{"formula": "orthorhombic lithium borohydride", "sg": "Pnma, orthorhombic", "xc": "DFT-r2SCAN", "unit-cell edge length a [Å]": 7.189, "lattice constant b [Å]": 4.369, "unit cell dimension c [Å]": 6.548}